Rb3Y2NpTe6 [C2/m] / DFT-HSE06 / computed direct gap Eg^dir 2.23 eV
TlAg2AsCl6 [R3] / r²SCAN+rVV10 / heat of formation -0.8 eV atom⁻¹
ordered MgIn0.5Al0.5 [I4/mmm] / DFT-r2SCAN / aluminum electric field gradient (EFG) asymmetry parameter 0.00 / Al quadrupolar coupling magnitude 3.41 MHz / highest Al NQR frequency 1.02 MHz
LaZn2Ga [Amm2] / DFT-r2SCAN / bulk modulus B0 68 GPa